Compound, System, Functional, Remark, Initial-state ΔBE(Ga 1s) vs. the Ga mean in the defect-free film [eV], Initial-state Ga 1s core-level shift (CLS) from the same atom's binding energy in the pristine structure [eV]
amorphous In-Ga-Zn oxide (In:Ga:Zn = 2:1:1), "Ga atom (bonded to 4 O; 2.72 Å from the defect) at an O vacancy holding one H (charge -1; as H on metal; the missing O was bonded to 1 In and 2 Ga; nearest metals Ga at 1.9 Å, In at 2.0 Å, Ga at 2.7 Å, Zn at 3.1 Å and Zn at 3.3 Å)", r²SCAN, "not checked against measurements; a learned potential made the glass; it may ionize in a larger cell; metals trap two of the electrons, and in HSE06 such forms are almost never as stable as charge +1; without the cell's charged background, about 0.2 eV higher per unit of positive charge; with the core hole its sign may differ", -0.05, 0.10
amorphous InGaZnO4 (a-InGaZnO4), "Ga atom (bonded to 4 O; 3.35 Å from the defect) at an O vacancy holding one H (charge -1; as H on metal; the missing O was bonded to 2 In and 1 Zn; nearest metals In at 1.9 Å, Zn at 2.2 Å, In at 2.2 Å, Ga at 3.3 Å and Ga at 3.6 Å)", r²SCAN, "not checked against measurements; a learned potential made the glass; it may ionize in a larger cell; metals trap two of the electrons, and in HSE06 such forms are almost never as stable as charge +1; includes a lasting rearrangement of the glass; without the cell's charged background, about 0.2 eV higher per unit of positive charge; with the core hole its sign may differ", -0.29, -0.03
amorphous Ga2O3, "Ga atom (bonded to 6 O; 3.52 Å from the defect) at interstitial H (charge +1; as a hydroxyl; nearest metals Ga at 2.3 Å, Ga at 2.4 Å, Ga at 2.4 Å, Ga at 2.8 Å and Ga at 3.0 Å)", r²SCAN, "not checked against measurements; a learned potential made the glass; without the cell's charged background, about 0.2 eV higher per unit of positive charge; with the core hole its sign may differ", -0.46, 0.05
"In-Ga-Zn oxide (amorphous, 4:2:3 metal atomic ratio)", "Ga atom (bonded to 5 O; 3.96 Å from the defect) at an O vacancy holding one H (charge -1; as H on metal; the missing O was bonded to 3 In; nearest metals In at 1.7 Å, In at 2.1 Å, In at 2.3 Å, Ga at 3.0 Å and Zn at 3.1 Å)", r²SCAN, "not checked against measurements; a learned potential made the glass; it may ionize in a larger cell; metals trap two of the electrons, and in HSE06 such forms are almost never as stable as charge +1; without the cell's charged background, about 0.2 eV higher per unit of positive charge; with the core hole its sign may differ", 0.16, 0.07
a-InGaO (In:Ga = 1:1), "Ga atom (bonded to 4 O; 3.48 Å from the defect) at an O vacancy holding two H (charge +2; as one H on metal and a hydroxyl; the missing O was bonded to 1 In and 2 Ga; nearest metals In at 2.0 Å, Ga at 2.2 Å, Ga at 2.2 Å, Ga at 3.2 Å and In at 3.3 Å)", r²SCAN, "not checked against measurements; a learned potential made the glass; the structure isn't a minimum in HSE06; without the cell's charged background, about 0.2 eV higher per unit of positive charge; with the core hole its sign may differ", -0.01, 0.03
"In-Ga-Zn oxide (amorphous, 2:2:1 metal atomic ratio)", "Ga atom (bonded to 4 O; 3.71 Å from the defect) at interstitial H (charge -1; as H on metal; nearest metals In at 1.7 Å, Ga at 2.5 Å, Ga at 2.6 Å, Ga at 3.3 Å and Ga at 3.3 Å)", r²SCAN, "not checked against measurements; a learned potential made the glass; the structure isn't a minimum in HSE06; usually not the lowest form at this charge; without the cell's charged background, about 0.2 eV higher per unit of positive charge; with the core hole its sign may differ", -0.10, -0.10
amorphous In-Ga oxide (In:Ga = 1:2), "Ga atom (bonded to 5 O; to 4 O without the defect; 2.64 Å from the defect) at interstitial H (charge -1; as a hydroxyl; nearest metals Ga at 2.5 Å, In at 2.6 Å, Ga at 2.6 Å, In at 2.8 Å and Ga at 2.9 Å)", r²SCAN, "not checked against measurements; a learned potential made the glass; metals trap two of the electrons, and in HSE06 such forms are almost never as stable as charge +1; includes a lasting rearrangement of the glass; without the cell's charged background, about 0.2 eV higher per unit of positive charge; with the core hole its sign may differ", -0.11, -0.18
"In-Ga-Zn oxide (amorphous, 1:1:4 metal atomic ratio)", "Ga atom (with a share of the trapped electrons; neighbours O at 1.86, 1.88 and 1.93 Å; nearest metal Zn at 2.65 Å; 1.47 Å from the defect) at an O vacancy (charge 0; the missing O was bonded to 1 Ga and 2 Zn; nearest metals Ga at 1.5 Å, Zn at 1.7 Å, Zn at 1.7 Å, Zn at 3.4 Å and Zn at 3.4 Å)", r²SCAN, not checked against measurements; a learned potential made the glass; with the core hole its sign may differ, 0.53, 0.46
"In-Ga-Zn oxide (amorphous, 1:1:2 metal atomic ratio)", "Ga atom (bonded to 4 O; 3.26 Å from the defect) at interstitial H (charge -1; as H on metal; nearest metals Zn at 1.7 Å, In at 1.9 Å, Zn at 3.2 Å, Ga at 3.3 Å and Ga at 3.3 Å)", r²SCAN, "not checked against measurements; a learned potential made the glass; usually not the lowest form at this charge; without the cell's charged background, about 0.2 eV higher per unit of positive charge; with the core hole its sign may differ", -0.04, 0.02
"In-Ga-Zn oxide (amorphous, 3:2:1 metal atomic ratio)", "Ga atom (bonded to 4 O; 3.00 Å from the defect) at an O vacancy holding one H (charge -1; as H on metal; the missing O was bonded to 2 In and 2 Ga; nearest metals Ga at 2.0 Å, In at 2.1 Å, In at 2.2 Å, Ga at 2.2 Å and In at 3.5 Å)", r²SCAN, "not checked against measurements; a learned potential made the glass; metals trap two of the electrons, and in HSE06 such forms are almost never as stable as charge +1; without the cell's charged background, about 0.2 eV higher per unit of positive charge; with the core hole its sign may differ", -0.04, -0.02
"In-Ga-Zn oxide (amorphous, 1:2:1 metal atomic ratio)", "Ga atom (bonded to 4 O; 1.99 Å from the defect) at an O vacancy (charge +2; the missing O was bonded to 2 In and 1 Ga; nearest metals Ga at 2.0 Å, In at 2.0 Å, In at 2.9 Å, In at 3.4 Å and Ga at 3.5 Å)", r²SCAN, "not checked against measurements; a learned potential made the glass; includes a lasting rearrangement of the glass; without the cell's charged background, about 0.2 eV higher per unit of positive charge; with the core hole its sign may differ", 0.39, 0.68
a-GaZnO (Ga:Zn = 5:1), "Ga atom (bonded to 4 O; to 5 O without the defect; 2.39 Å from the defect) at an O vacancy holding one H (charge +1; as H on metal; the missing O was bonded to 3 Ga; nearest metals Ga at 1.8 Å, Ga at 2.2 Å, Ga at 2.4 Å, Ga at 3.3 Å and Ga at 3.5 Å)", r²SCAN, "not checked against measurements; a learned potential made the glass; without the cell's charged background, about 0.2 eV higher per unit of positive charge; with the core hole its sign may differ", 0.45, 0.60
a-GaZnO (Ga:Zn = 1:1), "Ga atom (bonded to 4 O; 3.08 Å from the defect) at interstitial H (charge +1; as a hydroxyl; nearest metals Ga at 2.4 Å, Ga at 2.6 Å, Zn at 2.6 Å, Zn at 2.6 Å and Zn at 2.6 Å)", r²SCAN, "not checked against measurements; a learned potential made the glass; includes a lasting rearrangement of the glass; without the cell's charged background, about 0.2 eV higher per unit of positive charge; with the core hole its sign may differ", 0.03, -0.16